DFT results

* initially clean Rh(111) after adsorption of 8.0 Br atoms per nm², lateral cell area of 0.75 nm²: r2SCAN+rVV10 (remark: from a provisional projection; r2SCAN+rVV10's magnetism here may be an artefact) mean Br-Rh ICOHP (added Br bonded to 2 Rh) -1.97 eV, mean Br-Rh bond order ICOBI (added Br bonded to 2 Rh) 0.33